Calculations on Sb₂O₃ (antimony trioxide) (Pccn, orthorhombic) with DFT-PBE yield a computed direct band gap of 2.016 eV. As measured, it has an optical gap of 3.3 eV (orthorhombic).
With DFT-PBEsol, we obtain for GeO₈Si₃ (P-4m2, tetragonal) a ΔE_f of -2.5 eV/atom.
Calculations on ZnAlPS (R3m) with DFT (LDA) yield a mean atomic volume of 19 Å^3/atom.
With DFT-PBEsol, we obtain for BiNa₆O₈Sb (P2, monoclinic) (ε_biax = -4.5% in the (100) plane) a unit-cell parameter a of 5.655 Å, a b-axis lattice constant of 6.358 Å, a length of lattice vector c of 5.575 Å, a volumetric mass density of 5.211 g/cc, an average nearest-neighbor distance of 2.115 Å and a shortest O–neighbor distance in the first coordination shell of 1.949 Å.